Calculated properties

Within HISS, a F-for-O substitution (F_O) in K4IrO4 (C2/m, #12) (1 of 16 replaced) is found to have a highest spin moment of any atom of 1.526 μB. Within HSE, MnVCrWO8 (Cmm2, #35) is found to have a highest spin moment of any atom of 3.844 μB. Within r2SCAN+D3(BJ)-ATM, SrV4O10 (P-1, #2) is found to have a highest spin moment of any atom of 0.611 μB. CdMn2Br6 (C2/m, #12) was studied in N12, where its highest spin moment of any atom equals 4.363 μB.